Calculated properties

crystal & system & functional & remark & ε(+2/0) − E_VBM, a-In2O3 [eV] \\
\hline
near-interface oxygen vacancy in the a-HfO2/a-In2O3 stack with 2 Al substituted for 2 Hf next to the vacancy & 1.0 Å into the amorphous HfO2 from interface 1 & HISS & one site in one model; the same calculation in HSE06 missed its lab check & 1.77 \\